Crystal	Space group	System	Method	HSE06 band gap of the underlying bands, including spin–orbit coupling [eV]
ZrSn2Se4	Pbam, no. 55	-	r2SCAN's bands fitted to HSE06's (with spin-orbit coupling)	0.99
BiInSnGeTe6	P-3, no. 147	temperature: 900, bands: hse06, carriers: electrons, doping: 19	r2SCAN's bands fitted to HSE06's (with spin-orbit coupling)	0.85